HISS run on diamond cubic Si (Fd-3m), S on Si's site next to interstitial O, net spin 1 μB at charge +1 and 0 μB at charge 0, in a metastable form at charge 0 (remark: such values missed their lab check) finished: relaxation energy (charge +1, from the geometry of charge 0) = 0.05 eV, Huang Rhys factor (charge +1, from the geometry of charge 0) = 2.2, effective phonon energy (charge +1, along the +1/0 configuration coordinate) = 23 meV, relaxation energy (charge 0, from the geometry of charge +1) = 0.03 eV, Huang Rhys factor (charge 0, from the geometry of charge +1) = 1.7, effective phonon energy (charge 0, along the +1/0 configuration coordinate) = 18 meV
DFT-r2SCAN run on rutile tin(IV) oxide (P4_2/mnm, tetragonal), Ta-N pair (TaSn–NO), global-minimum configuration found for each charge state (remark: the pair may not be bound; the supercell may bias an open shell's anisotropy; not checked against measurements) finished: lowest principal value of the elastic dipole (positive if it expands the crystal) (charge +1, Fermi level at the valence band top) = -1.1 eV, middle principal value of the elastic dipole (positive if it expands the crystal) (charge +1, Fermi level at the valence band top) = 1.2 eV, highest principal value of the elastic dipole (positive if it expands the crystal) (charge +1, Fermi level at the valence band top) = 2.2 eV
DFT-r2SCAN run on V_In near the HfO2/In-terminated InAs(001) interface, at a depth of 1.0 Å in InAs from interface 2 with HfO2, bottom InAs(001) face with cation termination, site with bonds to 2 As and 2 O (remark: one site in one model; one charge is only metastable; includes a wider rearrangement of the stack; the same calculation in HSE06 missed its lab check) finished: transition level above valence band of InAs (-2/-3) = 0.34 eV
r2SCAN+rVV10 run on amorphous SiO2 with a surface OH density of 4.1 nm⁻², band of the antisymmetric Si-C stretch of CH3 bonded to Si (mixed with the skeletal bend at Si bonded to two C and two O; rock of CH3 bonded to Si; one mode per cell) at the reacting site after the step O-H* + SiMe3(OMe) → O-SiMe2(OMe)* + CH4, lateral cell size 1.5 nm² (remark: not checked against measurements; one small patch, and a learned potential made the glass; the product may have lower forms) finished: infrared intensity (per cell, field normal to the surface) = 3.4 km/mol
r2SCAN+rVV10 run on clean GaP(110), reaction H2S(g) → SH* + H* (dissociative adsorption; SH goes to the Ga atom and H to the P atom) at two bonded surface atoms (bare Ga and bare P), 1.25 nm² cell finished: change in the cell's outward dipole (at the transition state, from the surface before the step) = -0.01 e Å, change in the cell's outward dipole (with the products adsorbed, from the surface before the step) = -0.15 e Å
DFT-r2SCAN run on InP (indium monophosphide), Si-O pair (SiIn–OP), q = 0, point group Cs finished: bond length Si-O (at the defect, 64-site cell, one k-point) = 1.618 Å, net spin moment = 0 μB
DFT-HSE06 run on HfZrO4 (Pc), Al on Hf's site next to La on Hf's site, polar orthorhombic phase, Hf and Zr in alternate (001) planes, charge -1, spin 1/2, about C1 symmetry, nucleus: Zr with 7 O at 2.02 to 2.28 Å, 2.28 Å from the atom with the most spin (remark: this charge is never the stable one) finished: quadrupole coupling eQVzz/h of ⁹¹Zr = -35.8 MHz, field-gradient asymmetry η = 0.85, net spin on the atom (in its Voronoi cell) = -0.007 electrons, net s spin on the atom (in its PAW sphere) = -0.002 electrons, net d spin on the atom (in its PAW sphere) = -0.005 electrons
RPBE run on PdSi (palladium monosilicide) (Pnma, orthorhombic), structure type MnP, lattice parameters b < a < c, [001] tensile test under uniaxial stress conditions finished: true tensile stress (at 1% tensile strain) = 1.06 GPa, true tensile stress (at 2.5% tensile strain) = 2.33 GPa, true tensile stress (at 5% tensile strain) = 4.75 GPa, true tensile stress (at 7.5% tensile strain) = 6.94 GPa, true tensile stress (at 10% tensile strain) = 8.59 GPa, true tensile stress (at 12.5% tensile strain) = 9.65 GPa
HSE06 (relaxed in HSE06) run on interstitial H in amorphous In-Sn-Zn oxide (In:Sn:Zn = 1:1:1), 150-atom sample no. 4, Fermi level at the conduction band minimum, against ½H2 (remark: a learned potential made the glass; the activation energy is too high, to judge by measurements on In-Ga-Zn oxides) finished: lowest formation energy plus long-range migration barrier (charge +1) = -0.14 eV
DFT-HSE06 run on alpha-Al2O3 (R-3c), F on O's site next to Ge on Al's site, charge -1, spin 1/2, about C1 symmetry, nucleus: O with 4 Al at 1.87 to 1.99 Å, 2.86 Å from the atom with the most spin (remark: this charge is never the stable one) finished: net p spin on the atom (in its PAW sphere) = 0.017 electrons
binary-encounter-Bethe (BEB) theory on Hartree-Fock orbitals with an ωB97M-V threshold run on gaseous Co(EtCp)(OH), name: (ethylcyclopentadienyl)(hydroxo)cobalt (remark: not checked against measurements; its ionization threshold is unsure) finished: total electron-impact ionization cross section at 70 eV = 19.5 Å², total electron-impact ionization cross section at 100 eV = 19.5 Å², total electron-impact ionization cross section at 200 eV = 16.1 Å², total electron-impact ionization cross section at 500 eV = 9.87 Å², total electron-impact ionization cross section at 1000 eV = 6.11 Å²
DFT (LDA) run on zinc blende GaN with Li on 8.33% of the cation sites and Ti on 16.7% of the cation sites, stress-free, one quasi-random Ga36Ti8Li4N48 cell (remark: the same calculation in HSE06 missed its lab check) finished: computed band gap (counting any defect levels) = 0.45 eV
DFT-r2SCAN run on a-Sn-Zn-O (Sn:Zn = 1:1) containing an H_i defect, structure 3, 155 atoms per cell (remark: a learned potential made the glass; not checked against measurements) finished: mean energy over all O sites, relative to the most stable form found (charge +1) = 0.66 eV, standard deviation of the energy over all O sites (charge +1) = 0.32 eV
ωB97M-V/SMD//B3LYP-D4 run on third transition state in the aqueous cleavage of the Si-N bond of Si(NH2)(OH)2-N(SiH3)2 (a cluster model of silicon nitride) by HF with HCl, 3 further explicit waters, etchant at 1 mol/L, its parts already together, associative path; at this point: Si-N breaks finished: Si-N Wiberg bond order (bond to the leaving group) = 0.20, intrinsic atomic orbital charge on the central Si = 1.92 e, intrinsic atomic orbital charge on the leaving N = -1.14 e
DFT (LDA) run on antipolar orthorhombic (Pbca) ZrO2 doped with 12.5 cat.% Ti, lattice-matched to the polar phase's (111) plane under 0% biaxial strain, own minimum-energy orientation, cation disorder from a single Zr28Ti4O64 SQS (remark: not checked against measurements) finished: shortest edge of the pseudocubic cell = 4.949 Å, middle edge of the pseudocubic cell = 4.997 Å, longest edge of the pseudocubic cell = 5.181 Å
r2SCAN+rVV10 run on polar o-HfO2 with 6.25% of the cations replaced by Sc and 1.56% of the O sites left vacant as compensation, (111) epitaxial film, +1% biaxial strain, alloy modeled by one Hf30Sc2O63 SQS, polarization reversal of 32 formula units along the lowest path found without constraints (remark: not checked against measurements) finished: switching barrier = 41.0 meV per formula unit
PW6B95-D3(BJ)//ωB97X-D3(BJ) run on complex between the products Si(OCH2)(OCH3)3 and HF of the gas-phase Si(OCH3)4 + F abstraction reaction, spin multiplicity 2 (remark: not checked against measurements) finished: enthalpy at 298 K relative to the separated reactants = -191.2 kJ/mol
LAK on r2SCAN geometries run on amorphous Ga2O3, O atom (bonded to 3 Ga; 3.56 Å from the defect) at interstitial H (charge +1; as a hydroxyl; nearest metals Ga at 2.3 Å, Ga at 2.6 Å, Ga at 2.7 Å, Ga at 2.7 Å and Ga at 2.9 Å) (remark: such values missed their lab check; a learned potential made the glass) finished: quadrupole coupling C_Q of ¹⁷O = 4.12 MHz
LAK on r2SCAN geometries run on cubic BN (F-43m) with Sn on 3.12% of the B sites (2.7×10²¹ cm⁻³), periodic array of neutral dopants, at the undoped r2SCAN lattice, no spin-orbit coupling (remark: not checked against measurements) finished: Fermi level above the conduction band edge = 0.663 eV
r2SCAN+rVV10 run on one Ag adatom on strained Cu(100) (ε_xx = ε_yy = +3%) (remark: not checked against measurements) finished: hopping diffusion barrier in the easiest direction = 0.485 eV, barrier for exchange with a surface atom = 0.821 eV
DFT-r2SCAN run on non-crystalline In–Ga–Zn oxide with [In]:[Ga]:[Zn] = 3:1:1, O atom (bonded to 4 In; 3.92 Å from the defect) at an O vacancy holding two H (charge +2; as one H on metal and a hydroxyl; the missing O was bonded to 2 In and 1 Ga; nearest metals Ga at 1.7 Å, In at 2.3 Å, In at 2.9 Å, In at 3.3 Å and Zn at 3.4 Å) (remark: such values missed their lab check; a learned potential made the glass; includes a lasting rearrangement of the glass) finished: quadrupole coupling C_Q of ¹⁷O = -1.86 MHz, field-gradient asymmetry η = 0.49
r2SCAN+rVV10 run on clean AlSb (110) facet, neutral Te atom on Sb's site, 1.61 nm² slab cell (remark: the reference's carrier lies at the surface, so it depends on that one's depth) finished: Bader charge of the Te atom (in the top atomic layer) = -1.38 e, Bader charge of the Te atom (in the second atomic layer) = -1.46 e, Bader charge of the Te atom (in the third atomic layer) = -1.44 e, Bader charge of the Te atom (in the fourth atomic layer) = -1.44 e, Bader charge of the Te atom (in the sixth atomic layer) = -1.45 e
HSE06 on r2SCAN geometries run on non-crystalline In–Ga–Zn oxide with [In]:[Ga]:[Zn] = 3:2:1, O atom (bonded to 3 In and 1 Zn; to 2 In and 1 Zn without the defect; 2.62 Å from the defect) at an O vacancy with one H 2.9 Å away (charge -1; as H on metal; the missing O was bonded to 1 In, 1 Ga and 2 Zn; the metals nearest to the vacant site are Ga at 1.7 Å, In at 1.9 Å, Zn at 2.2 Å, Zn at 2.3 Å and In at 3.6 Å) (remark: such values missed their lab check; a learned potential made the glass; it may ionize in a larger cell; metals trap two of the electrons, and in HSE06 such forms are almost never as stable as charge +1; the sign means little, as η is near 1) finished: quadrupole coupling C_Q of ¹⁷O = -1.89 MHz
r2SCAN+rVV10 + SOC run on CO on S's site in free-standing monolayer 1T-HfS2 (remark: one charge is never the lowest in HSE06 (negative U); such values missed their lab check) finished: transition level above valence band (+2/+1) = 0.79 eV, transition level below conduction band (+2/+1) = 0.78 eV, transition level relative to the vacuum level (+2/+1) = -5.85 eV
HSE06 on r2SCAN geometries run on non-crystalline In–Ga–Zn oxide with [In]:[Ga]:[Zn] = 1:3:2, Ga atom (with a share of the trapped electrons; neighbours O at 1.87, 1.94 and 1.98 Å; nearest metal In at 2.69 Å; 2.42 Å from the defect) at interstitial H (charge -1; as a hydroxyl; nearest metals Ga at 2.4 Å, Ga at 2.7 Å, Ga at 2.7 Å, Zn at 2.7 Å and Zn at 2.7 Å) (remark: such values missed their lab check; a learned potential made the glass; metals trap two of the electrons, and in HSE06 such forms are almost never as stable as charge +1; includes a lasting rearrangement of the glass) finished: quadrupole coupling C_Q of ⁷¹Ga = -31.5 MHz, field-gradient asymmetry η = 0.32
PBE0-D3(BJ)/SMD//B3LYP-D4 run on Si-Si bond cleavage in Si(SiH3)3-SiH3 (a cluster model of silicon) by NH2O⁻ in aqueous solution, 3 additional explicit water molecules, 1 M etchant, associative mechanism (remark: this method missed its lab check; the change with temperature is unreliable) finished: log10 of the Eyring rate per bond in s⁻¹ (80 °C, 1 mol/L of etchant) = -3.2
HSE06 ΔSCF on r2SCAN+rVV10 geometries run on bare β-Si3N4(0001), C atom (bonded to H and C, and to Si of the surface) of intact adsorbed dicobalt hexacarbonyl tert-butylacetylene, coverage 0.67 per nm² (remark: its lab check passed, but had no case like this; the surface is metastable, as it has a lower form; partly dissociated, with a bond stretched by over 18%; at best metastable, as a reacted form is lower; a bond of the surface opens) finished: core-level C 1s binding energy (from the vacuum level of the adsorbate-free surface, calibrated to one measured line) = 287.87 eV
ωB97M-V//ωB97X-D3(BJ) run on gaseous GaMe2(iPr-amd), name: (N,N'-diisopropylacetamidinato)dimethylgallium finished: change in the cation's energy on relaxing from the neutral's geometry = -0.29 eV
rev-vdW-DF2 run on formation of CH3CH2O* and H* from CH3CH2OH* on the Mo(110) slab with EtCp preadsorbed at a surface density of 2.3 nm⁻², simulation cell of 1.75 nm² in the surface plane (remark: this method missed its lab check on clean surfaces' barriers; any barrier to entering the layer is left out) finished: energy of the transition state relative to the gas-phase reactant = -0.32 eV
HSE06 ΔSCF on r2SCAN+rVV10 geometries run on adsorbate-free hexagonal La2O3(0001), surface O atom (bonded to 2 La, and to C of the adsorbate; 1.2 Å above the adsorbate-free surface's top heavy atom) beside reacted hexafluorobutadiene (split into 3 × F (on La) and C4F3 (on La and O)), θ = 0.83 nm⁻² (remark: its lab check passed, but had no case like this; the substrate's O line converged slowly; other products may be lower; a little less sure, as it converged slowly) finished: core-level O 1s binding-energy shift (relative to the substrate's own line) = 3.62 eV
r2SCAN molecular dynamics run on HfO2(-111) (monoclinic, clean surface), one impact of a neutral 50 eV Ne atom, θ = 0°, aim point 0.1 Å from the topmost Hf atom, impact parameters 1.69 Å to O at the top and 0.10 Å to Hf at 0.9 Å below the top, T = 0 K (remark: not checked against measurements; the pseudopotentials make the closest collision's repulsion too high; one trajectory, not a mean) finished: number of the slab's bonds left broken = 0.00
HSE06 (partly with r2SCAN force constants) + T-matrix and Boltzmann transport run on InAs (indium monoarsenide), Mo substituting for In (MoIn), defect charge +1, spin moment 2 μ_B, concentration 1·10²⁰ cm⁻³, RTA solution at T = 300 K, neglecting scattering by free electrons and holes (remark: the same calculation in r2SCAN missed its lab check on dopants that give free carriers; the defect's scattering is probably a little low; leaves out scattering by the defect's spin or reorientation) finished: phonon frequency (below which 50% of the heat is carried) = 1.0 THz, phonon mean free path (below which 50% of the heat is carried) = 450 nm